Calculated properties

Ni3Cu2Ga2 (C2/m) by r2SCAN -> principal EFG component Vzz at the Cu site -2.65 ×10²¹ V/m², Cu quadrupolar asymmetry parameter ηQ 0.51, Cu quadrupolar coupling constant CQ (absolute value) 14.1 MHz, highest Cu NQR frequency 7.34 MHz, principal EFG component Vzz at the Ga site 4.22 ×10²¹ V/m², Ga quadrupolar asymmetry parameter ηQ 0.04
Mg₂Au₆Al (P4₂/mnm) by r2SCAN -> average Mg Bader charge 1.65 e, average Au Bader charge -0.88 e, average Al Bader charge 1.97 e
C₂₆H₂₀O₄ (P1̄) by r²SCAN+rVV10 -> B/G 2.34, speed of sound (longitudinal) 3.68 km s⁻¹, transverse sound velocity 1.92 km s⁻¹, average speed of sound 2.15 km s⁻¹, Debye temperature θD 303 K, lower limit of lattice thermal conductivity 0.94 W/m-K
Nb₂Al₃ (Fdd2) by r2SCAN -> 400–700 nm absorption cross section per volume of a sphere in water in the small-particle limit 13 μm²/μm³, 700–1350 nm absorption cross section per volume of a sphere in water in the small-particle limit 5.8 μm²/μm³
Mn2PS6 (P-31m) by r²SCAN+rVV10 -> mean Mn spin moment together with the spin it induces in its surroundings 2.5 μB
CaY₂Bi₂ (P4/mbm) by r²SCAN+rVV10 -> density of states at the Fermi energy 0.27 per eV per atom
La2ScPt4Si3 (P-4m2) by r2SCAN -> La 5d orbital occupancy per atom 2.2, normalized first moment of the occupied La 5d projected density of states about EF -2.79 eV, La 4f orbital occupancy per atom 0.2, normalized first moment of the occupied La 4f projected density of states about EF -2.34 eV, Sc 3d orbital occupancy per atom 1.8, normalized first moment of the occupied Sc 3d projected density of states about EF -2.69 eV
Sc₅Ga₂Sb₂ (Cmce) by r2SCAN -> average Sc Bader charge 1.49 e, average Ga Bader charge -1.94 e, average Sb Bader charge -1.78 e
In₅Bi (Cmmm) by r2SCAN -> ρ × λ (worst axis) 11.9 ×10⁻¹⁶ Ω m²
Rb₄AuSb (C2/c) by r2SCAN -> average Rb Bader charge 0.70 e, average Au Bader charge -0.85 e, average Sb Bader charge -1.96 e
Rb₂LiNpCl₆ (C2/m) by r²SCAN+U -> site-projected magnetic moment of Np 3.69 μB
Ca₂Ag₃ZnSn₄ (P4̄m2) by r2SCAN -> unscreened Drude ħω_p 4.48 eV, lowest principal unscreened plasma frequency 2.29 eV, first (lowest) plasmon energy 11.96 eV, opaque-surface solar absorptance α_sol 41 %, light transmittance τv of a 10 nm layer 24 %, bandwidth of hyperbolic dispersion 0.00 eV
NaTlCoCl₄ (P2₁/m) by r²SCAN+U+rVV10 -> calculated smallest direct band-gap energy Eg,dir 3.43 eV, calculated band gap including spin-orbit coupling 3.39 eV
Tl₃MnIn₃Br₈ (R3̄m) by r²SCAN+U+rVV10 -> mean Mn spin moment together with the spin it induces in its surroundings 5 μB
ScIrPtZn (F4̄3m) by r2SCAN -> absorptive part of the interband relative permittivity at 0.5 eV 101, absorptive part of the interband relative permittivity at 0.75 eV 73, absorptive part of the interband relative permittivity at 1 eV 58, absorptive part of the interband relative permittivity at 1.25 eV 42, absorptive part of the interband relative permittivity at 1.5 eV 28, absorptive part of the interband relative permittivity at 2 eV 15
ZrCuSiP (P4/nmm) by r2SCAN -> L* 75, a* (CIELAB colour) -1, b* 3, CIELAB chroma 4